Computed values

We ran HSE03 on the hafnium niobium carbide HfNbC (#31) and found that its electronic density of states near the Fermi level (within about 0.2 eV) is 0.327 states/eV per atom. When intermetallic CuTaAl6 (#123) (on the lattice of TiTaAl6) is calculated with MS2, the electronic density of states near the Fermi level (within about 0.2 eV) is 0.508 states/eV per atom. When intermetallic AgAl3 (#59) is calculated with r²SCAN, the electronic density of states near the Fermi level (within about 0.2 eV) is 0.271 states/eV per atom. When intermetallic Ti5Ru3 (#123) is calculated with HISS, the electronic density of states near the Fermi level (within about 0.2 eV) is 0.490 states/eV per atom. We ran DFT-LDA on In4AsSb3 (#160) (on the lattice of In4PSb3) and found that its electronic density of states near the Fermi level (within about 0.2 eV) is 0.042 states/eV per atom. When Sc3Cu2Zn (P4/mmm) (+0.5% uniaxial strain along [110]) is calculated with rMS-RPBEl, the electronic density of states near the Fermi level (within about 0.2 eV) is 0.662 states/eV per atom, the E_strained − E_unstrained is 0.060 meV/atom and the uniaxial stress σ (positive in tension) is 0.545 GPa. When intermetallic SrAl2Y (#225) is calculated with TPSS, the electronic density of states near the Fermi level (within about 0.2 eV) is 0.601 states/eV per atom and the mean Fermi velocity ⟨v_F⟩ is 5.106 10⁵ m/s. We ran GGA-PBEsol on intermetallic Ti2PtAl3 (#156) and found that its electronic density of states near the Fermi level (within about 0.2 eV) is 0.632 states/eV per atom, its G_VRH is 42.21 GPa, its VRH-averaged elastic modulus E is 113.5 GPa, its c11 is 170.1 GPa, its c12 is 102.6 GPa and its c13 is 69.91 GPa.